Zn2MnP2O9 [I4cm] by PBE+U → computed E_CBM − E_VBM over the mesh k-points only (may exceed the true Eg, taken as 0 if below 0.1 eV) 0.00 eV
FeZn3Cr8O16 [Pmm2, orthorhombic] by PBE+U → computed E_CBM − E_VBM over the mesh k-points only (may exceed the true Eg, taken as 0 if below 0.1 eV) 2.36 eV
A-site-ordered BaPrMn2O6 by PBE+U (remark: 4f levels left out) → computed E_CBM − E_VBM over the mesh k-points only (may exceed the true Eg, taken as 0 if below 0.1 eV) 0.00 eV
Sr4CoTaO8 [Cmmm, orthorhombic] by PBE+U → computed E_CBM − E_VBM over the mesh k-points only (may exceed the true Eg, taken as 0 if below 0.1 eV) 1.86 eV
RbAgCoO2 [Cccm] by DFT-r2SCAN → computed E_CBM − E_VBM over the mesh k-points only (may exceed the true Eg, taken as 0 if below 0.1 eV) 0.00 eV
Ag3AuV2O6 [Pc, monoclinic] by DFT-r2SCAN → computed E_CBM − E_VBM over the mesh k-points only (may exceed the true Eg, taken as 0 if below 0.1 eV) 0.46 eV
MgMn6P4 [Amm2, orthorhombic] by DFT-PBE → computed E_CBM − E_VBM over the mesh k-points only (may exceed the true Eg, taken as 0 if below 0.1 eV) 0.00 eV
V5Ag7O12 [C2, monoclinic] by DFT-r2SCAN → computed E_CBM − E_VBM over the mesh k-points only (may exceed the true Eg, taken as 0 if below 0.1 eV) 0.12 eV
K2Fe2Sn2O7 [P-1, triclinic] by DFT-r2SCAN → computed E_CBM − E_VBM over the mesh k-points only (may exceed the true Eg, taken as 0 if below 0.1 eV) 2.24 eV
Zr2Ni2In [P4/mbm, tetragonal] by DFT-PBE → computed E_CBM − E_VBM over the mesh k-points only (may exceed the true Eg, taken as 0 if below 0.1 eV) 0.00 eV
Rb2Mn8O17 [C2/m, monoclinic] by PBE+U → computed E_CBM − E_VBM over the mesh k-points only (may exceed the true Eg, taken as 0 if below 0.1 eV) 0.00 eV
MgCo2O3 [Immm, orthorhombic] by DFT-r2SCAN → computed E_CBM − E_VBM over the mesh k-points only (may exceed the true Eg, taken as 0 if below 0.1 eV) 0.23 eV